First-principles data

Calculations on the aqueous cleavage of the Si-O bond of Si(OSi(OH)3)2F-OSi(OH)3 (a cluster model of SiO2) by water (extra explicit H2O: 3, medium: pure water, mechanism: associative) with ωB97M-V/SMD//B3LYP-D4 (remark: this method missed its lab check; the change with temperature is unreliable) yield a ΔG‡(80 °C, largest rise from reactants or any earlier minimum) of 67.4 kJ/mol, a base-10 logarithm of the per-bond Eyring rate (s⁻¹) in neat water at 80 °C of 2.9, a ΔG‡(160 °C, largest rise from reactants or any earlier minimum) of 84.1 kJ/mol and a base-10 logarithm of the per-bond Eyring rate (s⁻¹) in neat water at 160 °C of 2.8.

Calculations on the hydrolytic cleavage of the B–F bond of [B(OH)₃–F]⁻ by aqueous acid (H₃O⁺) (dissociative route in 1 M etchant with 3 extra explicit solvent waters) with ωB97M-V/SMD//B3LYP-D4 (remark: this method missed its lab check; the change with temperature is unreliable) yield a ΔG‡(80 °C, largest rise from reactants or any earlier minimum) of 41.5 kJ/mol, a log₁₀(k_TST/s⁻¹) per bond (80 °C, [etchant] = 1 M) of 6.7, a ΔG‡(160 °C, largest rise from reactants or any earlier minimum) of 54.0 kJ/mol and a log₁₀(k_TST/s⁻¹) per bond (160 °C, [etchant] = 1 M) of 6.4.

Calculations on the aqueous cleavage of the Si-Si bond of SiH(OH)-SiH2 in the ring SiH(OH)(SiH2)4 (a cluster model of amorphous silicon) by HF2⁻ (microsolvated by 3 extra waters, 1 mol/L etchant, associative route) with ωB97M-V/SMD//B3LYP-D4 (remark: this method missed its lab check; the change with temperature is unreliable) yield a ΔG‡(80 °C, largest rise from reactants or any earlier minimum) of 58.4 kJ/mol and a log₁₀(k_TST/s⁻¹) per bond (80 °C, [etchant] = 1 M) of 4.2.

With ωB97M-V/SMD//B3LYP-D4, we obtain for the aqueous cleavage of the Si-O bond of Si(OH)2-O in the ring Si(OH)2O(Si(OH)2O) (a cluster model of strained SiO2) by F⁻ (microsolvated by 3 extra waters, 1 mol/L etchant, associative route) (remark: this method missed its lab check; the change with temperature is unreliable) a ΔG‡(80 °C, largest rise from reactants or any earlier minimum) of 32.6 kJ/mol and a log₁₀(k_TST/s⁻¹) per bond (80 °C, [etchant] = 1 M) of 8.1.

Calculations on the aqueous cleavage of the Al-O bond of Al(OH)F(H2O)-OAl(OH)2(H2O) (a cluster model of Al2O3) by F⁻ (3 further explicit waters, etchant at 1 mol/L, a path on which the metal first binds the new group) with ωB97M-V/SMD//B3LYP-D4 (remark: this method missed its lab check; the change with temperature is unreliable; the metal has fewer neighbors than in many solids, so may react far more easily than its film; the metal may hold too few waters; ωB97M-V's barriers on metals are below measured ones; forms with a further bridge, which can be much lower, were left out) yield a ΔG‡(80 °C, largest rise from reactants or any earlier minimum) of 27.7 kJ/mol and a log₁₀(k_TST/s⁻¹) per bond (80 °C, [etchant] = 1 M) of 8.8.

Calculations on the aqueous cleavage of the Zn-O bond of Zn(OH)(H2O)2-OGa(OH)2(H2O) (a cluster model of an oxide of In, Ga, Zn or Sn, such as IGZO or ITO) by F⁻ (3 further explicit waters, etchant at 1 mol/L, a path on which the metal first binds the new group) with ωB97M-V/SMD//B3LYP-D4 (remark: this method missed its lab check; the change with temperature is unreliable; the metal has fewer neighbors than in many solids, so may react far more easily than its film; the metal may hold too few waters; ωB97M-V's barriers on metals are below measured ones; forms with a further bridge, which can be much lower, were left out) yield a ΔG‡(80 °C, largest rise from reactants or any earlier minimum) of 38.3 kJ/mol and a log₁₀(k_TST/s⁻¹) per bond (80 °C, [etchant] = 1 M) of 7.2.

Calculations on Si-N bond scission by aqueous HF in Si(NH₂)F₂-NH₂ (a model cluster for Si3N4) (microsolvated by 3 extra waters, 1 mol/L etchant, associative route) with ωB97M-V/SMD//B3LYP-D4 (remark: this method missed its lab check; the change with temperature is unreliable; ωB97M-V's Si-N barriers are far below those from measured etch rates) yield a ΔG‡(80 °C, largest rise from reactants or any earlier minimum) of 52.0 kJ/mol and a log₁₀(k_TST/s⁻¹) per bond (80 °C, [etchant] = 1 M) of 5.2.

Calculations on the aqueous cleavage of the Nb-O bond of NbO(OH)2-ONbO(OH)2 (a cluster model of Nb2O5) by acid hydrolysis with H3O⁺ (3 further explicit waters, etchant at 1 mol/L, hydrolysis) with ωB97M-V/SMD//B3LYP-D4 (remark: this method missed its lab check; the change with temperature is unreliable; rough, as its top isn't a saddle; the metal has fewer neighbors than in many solids, so may react far more easily than its film; the metal may hold too few waters; ωB97M-V's barriers on metals are below measured ones; forms with a further bridge, which can be much lower, were left out) yield a ΔG‡(80 °C, largest rise from reactants or any earlier minimum) of 54.7 kJ/mol, a log₁₀(k_TST/s⁻¹) per bond (80 °C, [etchant] = 1 M) of 4.8, a ΔG‡(160 °C, largest rise from reactants or any earlier minimum) of 66.8 kJ/mol and a log₁₀(k_TST/s⁻¹) per bond (160 °C, [etchant] = 1 M) of 4.9.

Calculations on Si(CH₃)₃–OSiH₃ + OH⁻(aq) (Si–O cleavage, low-k SiCOH cluster model) (microsolvated by 3 extra waters, 1 mol/L etchant, associative route) with ωB97M-V/SMD//B3LYP-D4 (remark: this method missed its lab check; the change with temperature is unreliable) yield a ΔG‡(80 °C, largest rise from reactants or any earlier minimum) of 82.1 kJ/mol and a log₁₀(k_TST/s⁻¹) per bond (80 °C, [etchant] = 1 M) of 0.7.

With ωB97M-V/SMD//B3LYP-D4, we obtain for Ge-H scission by OH⁻ (aq., Ge(SiH₃)F₂-H cluster for SiGe) (microsolvated by 3 extra waters, 1 mol/L etchant, associative route) (remark: this method missed its lab check; the change with temperature is unreliable; rough, as its top isn't a saddle; ωB97M-V's barriers for Ge and SiGe are far above those from measured etch rates) a ΔG‡(80 °C, largest rise from reactants or any earlier minimum) of 131.0 kJ/mol and a log₁₀(k_TST/s⁻¹) per bond (80 °C, [etchant] = 1 M) of -6.5.

With ωB97M-V/SMD//B3LYP-D4, we obtain for the aqueous cleavage of the Si-Si bond of Si(SiH3)2(OH)-SiH3 (a cluster model of silicon) by HF2⁻ (no further explicit waters, etchant at 1 mol/L, associative path) (remark: this method missed its lab check; the change with temperature is unreliable; with so few waters the separated reactants lie too high, so the etchant seems too reactive) a ΔG‡(80 °C, largest rise from reactants or any earlier minimum) of 67.1 kJ/mol and a log₁₀(k_TST/s⁻¹) per bond (80 °C, [etchant] = 1 M) of 2.9.

Calculations on rupture of the Si–O linkage of Si(OH)₃-OSi(OH)₃ (a molecular model of SiO₂) in water on attack by HO₂⁻ (whose O–O linkage stays intact) (microsolvated by 3 extra waters, 1 mol/L etchant, associative route) with ωB97M-V/SMD//B3LYP-D4 (remark: this method missed its lab check; the change with temperature is unreliable) yield a ΔG‡(80 °C, largest rise from reactants or any earlier minimum) of 59.5 kJ/mol and a log₁₀(k_TST/s⁻¹) per bond (80 °C, [etchant] = 1 M) of 4.1.

Calculations on the aqueous Hf(OH)₃-OHf(OH)₃ + Cl⁻ reaction (Hf–O cleavage, HfO₂ cluster model) (microsolvated by 3 extra waters, 1 mol/L etchant, metal binds the entering ligand first) with ωB97M-V/SMD//B3LYP-D4 (remark: this method missed its lab check; the change with temperature is unreliable; the metal has fewer neighbors than in many solids, so may react far more easily than its film; the metal may hold too few waters; ωB97M-V's barriers on metals are below measured ones; forms with a further bridge, which can be much lower, were left out) yield a ΔG‡(80 °C, largest rise from reactants or any earlier minimum) of 65.3 kJ/mol and a log₁₀(k_TST/s⁻¹) per bond (80 °C, [etchant] = 1 M) of 3.2.

Calculations on the cleavage of the B–O bond in the borosilicate glass model cluster BF₂-OSi(OH)₃ by aqueous H₃PO₄ (microsolvated by 3 extra waters, 1 mol/L etchant, associative route) with ωB97M-V/SMD//B3LYP-D4 (remark: this method missed its lab check; the change with temperature is unreliable; rough, as its top isn't a saddle) yield a ΔG‡(80 °C, largest rise from reactants or any earlier minimum) of 74.5 kJ/mol, a log₁₀(k_TST/s⁻¹) per bond (80 °C, [etchant] = 1 M) of 1.9, a ΔG‡(160 °C, largest rise from reactants or any earlier minimum) of 74.0 kJ/mol and a log₁₀(k_TST/s⁻¹) per bond (160 °C, [etchant] = 1 M) of 4.0.

Calculations on the aqueous-phase reaction of OH⁻ with SiH₂(OH)-SiH(SiH₃)₂ (Si cluster model) that breaks the Si-Si bond (3 additional explicit water molecules, 1 M etchant, direct pathway without adduct formation) with ωB97M-V/SMD//B3LYP-D4 (remark: this method missed its lab check; the change with temperature is unreliable) yield a ΔG‡(80 °C, largest rise from reactants or any earlier minimum) of 72.6 kJ/mol and a log₁₀(k_TST/s⁻¹) per bond (80 °C, [etchant] = 1 M) of 2.1.

With ωB97M-V/SMD//B3LYP-D4, we obtain for the wet-etch step in which aqueous OH⁻ cleaves SiHF₂-H at the Si-H bond (microsolvated by 3 extra waters, 1 mol/L etchant, associative route) (remark: this method missed its lab check; the change with temperature is unreliable; another path, with a much lower barrier, may be taken instead) a ΔG‡(80 °C, largest rise from reactants or any earlier minimum) of 80.0 kJ/mol and a log₁₀(k_TST/s⁻¹) per bond (80 °C, [etchant] = 1 M) of 1.0.

With ωB97M-V/SMD//B3LYP-D4, we obtain for Si-O bond breaking by H₃PO₄(aq) in SiO₂ modeled as a Si(OH)₃-OSiF₃ cluster (microsolvated by 3 extra waters, 1 mol/L etchant, associative route) (remark: this method missed its lab check; the change with temperature is unreliable) a ΔG‡(80 °C, largest rise from reactants or any earlier minimum) of 83.9 kJ/mol, a log₁₀(k_TST/s⁻¹) per bond (80 °C, [etchant] = 1 M) of 0.5, a ΔG‡(160 °C, largest rise from reactants or any earlier minimum) of 102.4 kJ/mol and a log₁₀(k_TST/s⁻¹) per bond (160 °C, [etchant] = 1 M) of 0.6.

Calculations on the aqueous reaction of the HF₂⁻ ion with Y(OH)₂(H₂O)–OSi(OH)₃ (a molecular model of yttrium silicate) to cleave the Y–O linkage (microsolvated by 3 extra waters, 1 mol/L etchant, metal binds the entering ligand first) with ωB97M-V/SMD//B3LYP-D4 (remark: this method missed its lab check; the change with temperature is unreliable; the metal has fewer neighbors than in many solids, so may react far more easily than its film; the metal may hold too few waters; ωB97M-V's barriers on metals are below measured ones; forms with a further bridge, which can be much lower, were left out) yield a ΔG‡(80 °C, largest rise from reactants or any earlier minimum) of 48.8 kJ/mol and a log₁₀(k_TST/s⁻¹) per bond (80 °C, [etchant] = 1 M) of 5.6.

Calculations on the aqueous cleavage of the Si-N bond of Si(NH2)2(OH)-NHSiH3 (a cluster model of silicon nitride) by water (helped by F⁻) (3 further explicit waters, etchant at 1 mol/L, associative path) with ωB97M-V/SMD//B3LYP-D4 (remark: this method missed its lab check; the change with temperature is unreliable; ωB97M-V's Si-N barriers are far below those from measured etch rates) yield a ΔG‡(80 °C, largest rise from reactants or any earlier minimum) of 87.3 kJ/mol and a log₁₀(k_TST/s⁻¹) per bond (80 °C, [etchant] = 1 M) of -0.1.

With ωB97M-V/SMD//B3LYP-D4, we obtain for the cleavage of the Si–Si bond in the Si cluster model Si(SiH₃)(OH)₂-SiH₃ by NH₃ in water (microsolvated by 3 extra waters, 1 mol/L etchant, associative route) (remark: this method missed its lab check; the change with temperature is unreliable) a ΔG‡(80 °C, largest rise from reactants or any earlier minimum) of 100.5 kJ/mol and a log₁₀(k_TST/s⁻¹) per bond (80 °C, [etchant] = 1 M) of -2.0.

Calculations on water-induced Si–O bond rupture in a low-κ organosilicate modeled as a Si(CH₃)₂F-OSiH₃ cluster in aqueous solution (extra explicit H2O: 3, medium: pure water, mechanism: associative) with ωB97M-V/SMD//B3LYP-D4 (remark: this method missed its lab check; the change with temperature is unreliable; a lower path may exist) yield a ΔG‡(80 °C, largest rise from reactants or any earlier minimum) of 117.4 kJ/mol, a base-10 logarithm of the per-bond Eyring rate (s⁻¹) in neat water at 80 °C of -4.5, a ΔG‡(160 °C, largest rise from reactants or any earlier minimum) of 132.2 kJ/mol and a base-10 logarithm of the per-bond Eyring rate (s⁻¹) in neat water at 160 °C of -3.0.

Calculations on the aqueous cleavage of the Si-N bond of Si(NH2)2(OH)-N(SiH3)2 (a cluster model of silicon nitride) by water (3 further explicit waters, in pure water, associative path) with ωB97M-V/SMD//B3LYP-D4 (remark: this method missed its lab check; the change with temperature is unreliable; probably overstates the barrier, as another protonated group would leave first; ωB97M-V's Si-N barriers are far below those from measured etch rates) yield a Gibbs energy of activation at 80 °C taken as the largest increase from the reactants or any preceding minimum on or off the reaction path of 76.5 kJ/mol, a base-10 logarithm of the per-bond Eyring rate (s⁻¹) in neat water at 80 °C of 1.5, a Gibbs energy of activation at 160 °C taken as the largest increase from the reactants or any preceding minimum on or off the reaction path of 85.0 kJ/mol and a base-10 logarithm of the per-bond Eyring rate (s⁻¹) in neat water at 160 °C of 2.7.

With ωB97M-V/SMD//B3LYP-D4, we obtain for the aqueous reaction in which H₂O₂ oxidizes Si(OH)₃-H at its Si–H bond (stepwise oxidative pathway, 1 M etchant, 3 added explicit waters) (remark: this method missed its lab check; the change with temperature is unreliable) a ΔG‡(80 °C, largest rise from reactants or any earlier minimum) of 140.1 kJ/mol and a log₁₀(k_TST/s⁻¹) per bond (80 °C, [etchant] = 1 M) of -7.9.

With ωB97M-V/SMD//B3LYP-D4, we obtain for the Si–O bond-breaking step in the wet etching of SiO₂ (modeled by the Si(OH)₃-OSi(OH)₃ cluster) by aqueous HF with H₃PO₄ (extra explicit H2O: 3, etchant: 1 mol/L, preassociated, mechanism: associative) (remark: this method missed its lab check; the change with temperature is unreliable) a ΔG‡(80 °C, largest rise from reactants or any earlier minimum) of 73.4 kJ/mol, a common logarithm of the transition-state theory (TST) rate per bond per second with 1 molar pre-associated etchant at 80 °C of 2.0, a ΔG‡(160 °C, largest rise from reactants or any earlier minimum) of 93.4 kJ/mol and a common logarithm of the transition-state theory (TST) rate per bond per second with 1 molar pre-associated etchant at 160 °C of 1.7.